Formula; Space group; System; Theory; Remark; Result
layered hexagonal (held flat) AlN with Ca on 16.7% of the cation sites and Hf on 16.7% of the cation sites; -; stress-free, one quasi-random Al32Ca8Hf8N48 cell; DFT (PBEsol); not checked against measurements; "cell length a 3.485 Å; unit-cell dimension along the c axis 4.377 Å"
Au2InGa2; P6_3/mmc; -; DFT (PBEsol); not checked against measurements; "electron-phonon coupling constant λ 0.479; λ_tr along the a axis 0.445; transport electron-phonon coupling strength λ_tr for current along c 0.480; logarithmic average phonon frequency ω_log 8.77 meV"
pristine W(110); -; "reaction Hf(NMe2)4 → C8H23HfN4* + H* (by C-H scission; Hf(NMe2)4 = tetrakis(dimethylamido)hafnium) at a full inhibitor layer of pyrrole (bound by pyrrole → C4H4N* + ½ H2; 4.7 per nm²), slab cell with a surface area of 1.48 nm²"; optB88-vdW//r²SCAN+rVV10; "not checked against measurements; an unconfirmed saddle"; "apparent barrier (transition state vs. separated reactants) 0.82 eV; E_TS − E_IS, with the adsorbed state as initial state (IS) 2.10 eV; inhibitor-induced shift in transition-state energy (inhibited minus uninhibited surface, each at its best site) 3.75 eV"
clean Si(001)-2x1, one subsurface Sb just under the site; -; reaction SiH2Cl2(g) → SiHCl2* + H* (dissociative adsorption) at the two atoms of one dimer (bare Si and bare Si), lateral cell area of 2.36 nm²; r²SCAN+rVV10; -; "zero-point energy correction to the activation energy from the adsorbed state -0.01 eV; zero-point vibrational contribution to the energy of the activated complex, relative to the separated reactants -0.01 eV; ZPE correction to the adsorption energy of the unreacted adsorbed state 0.00 eV; ZPE correction to the reaction energy, separated reactants → product 0.02 eV"
antipolar Pbca HfO2 (010) slab in vacuum (6 cation layers); -; reference cell for hkl: 10.0 × 5.2 × 5.0 Å, adsorbate loading per face: 5 H2O per 50 Å²; r²SCAN+rVV10; not checked against measurements; "mean QTAIM charge of the cations in cation plane 1 from the surface (top and bottom averaged) 2.68 e; mean QTAIM charge of the cations in cation plane 2 from the surface (top and bottom averaged) 2.66 e; mean QTAIM charge of the cations in cation plane 3 from the surface (top and bottom averaged) 2.66 e"
α-quartz silicon dioxide; P3_221; (V(O) + Hf(Si)) complex, total spin moment of 0 μB in the 0 charge state and 1 μB in the -1 charge state; HSE06 hybrid DFT; "the same atoms are lower as another defect; such energies were too low in their lab check"; "vertical photoionization energy for electron emission from charge state -1 1.80 eV; vertical luminescence energy for valence-band hole capture, initial defect charge -1 6.02 eV"
a-InGaZnO (In:Ga:Zn = 10:1:1); -; "O atom (bonded to 3 In and 1 Ga; 3.21 Å from the defect) at interstitial H (charge +1; as a hydroxyl; nearest metals In at 2.5 Å, In at 2.6 Å, In at 2.8 Å, In at 2.9 Å and In at 2.9 Å)"; r2SCAN meta-GGA; "such values missed their lab check; a learned potential made the glass; the structure isn't a minimum in HSE06; includes a lasting rearrangement of the glass"; "nuclear quadrupole coupling constant C_Q of ¹⁷O 1.43 MHz; quadrupole asymmetry parameter η 0.73"
bare Ru(0001) surface; -; "C atom (bonded to O and Ru, and to 3 Ru of the surface; one of 3 alike) of intact adsorbed tricarbonyl(1,3-cyclohexadiene)ruthenium, adsorbed at an areal density of 0.99/nm²"; PBEsol ΔSCF on r²SCAN+rVV10 geometries; "not checked against measurements; at best metastable, as a reacted form is lower"; core-level C 1s binding-energy shift (relative to C bonded to O and Ru in gaseous Ru(chd)(CO)3, after adding the adsorbate-free surface's work function) -2.27 eV
SiMe3(NHSiMe3) adsorbed on fluorinated wurtzite ZnO(10-10), with 11.9 F per nm²; -; coverage 0.50 per nm², intact; RPBE-D3//r²SCAN+rVV10; "not checked against measurements; the surface is metastable, as it has a lower form; a bond of the surface opens"; adsorption energy, negative when adsorption is favourable -1.59 eV
the gas-phase dissociative electron attachment e⁻ + MoO2Cl2(NMe3) → MoO2Cl2⁻ + NMe3; -; -; ωB97M-V//ωB97X-D3(BJ); not checked against measurements; thermodynamic threshold (T = 0 K) -1.89 eV
CO-for-N substitution in a suspended h-BN monolayer; -; -; HSE06 hybrid DFT; "depends on the cell's size; not checked against measurements"; formation energy when neutral (from graphite, O2 gas and N2 gas) 3.15 eV
free-standing (112) slab of tetragonal (P42/nmc) ZrO2 with 8 cation layers; -; reference cell for hkl: 3.6 × 3.6 × 5.2 Å, adsorbate loading per face: 4 H2O per 37 Å²; r²SCAN+rVV10; "not checked against measurements; it may have no barrier to the lower form; only metastable"; "ECoN in cation layer 1 from the surface (mean of both sides) 7.1; ECoN in cation layer 2 from the surface (mean of both sides) 5.9; ECoN in cation layer 3 from the surface (mean of both sides) 6.5; ECoN in cation layer 4 from the surface (mean of both sides) 6.5"
bare α-Al2O3(0001); -; "band of the rock of CH3 bonded to Si (mixed with the antisymmetric Si-C stretch of CH3 bonded to Si; the 3rd highest in wavenumber of 3 such; 2 modes per cell) at the reacting site after the step SiMe3(NMe2) → SiMe3* + NMe2*, 1.4 nm² cell"; rev-vdW-DF2; "such values missed their lab check in r2SCAN+rVV10; the product may have lower forms"; intensity-weighted band center in the harmonic approximation 705 cm⁻¹
Mg+Mo co-substituted ZrO2 with the tetragonal P42/nmc structure (cation-site fractions: 3.12% Mg, 3.12% Mo); -; no applied stress, one SQS realization with cell contents Zr30MgMoO64; r²SCAN+rVV10; -; "mean Z* of Mg 2.34 e; mean Z* of Zr 5.45 e; mean Z* of Mo 5.83 e; mean Z* of O -2.68 e"
bare Mo(110); -; "reaction MoO2Cl2 → MoOCl2* + O* at a full inhibitor layer of 3-hexyne (bound by hexyne → C6H9* + ½ H2; 3.3 per nm²), 1.54 nm² cell, gas at 10 Pa"; transition-state theory on optB88-vdW//r²SCAN+rVV10; "not checked against measurements; from a constrained structure, not a true saddle; other bonds change too; the adsorbed precursor is ionized, so this holds only at about one per cell; the top may be a constrained point on the way into the layer; with estimated vibrations"; "log10(net TOF / s⁻¹) at 250 °C, without competing reactions -5.0; log10(net TOF / s⁻¹) at 400 °C, without competing reactions -4.0; log10(net TOF / s⁻¹) at 550 °C, without competing reactions -3.4"
the gas-phase reaction ScCp3 → ScCp2 + Cp; -; -; PBE0-D3(BJ); -; "d_min(Sc-C) to the leaving ligand in the reactant 2.518 Å; longest Sc–C distance to the leaving group in the reactant 2.638 Å; total Mayer-Wiberg bond order to the leaving ligand 0.97; q_Bader(LG), reactant (LG = leaving group) -0.61 e; electronic dissociation energy to frozen fragments 397 kJ/mol"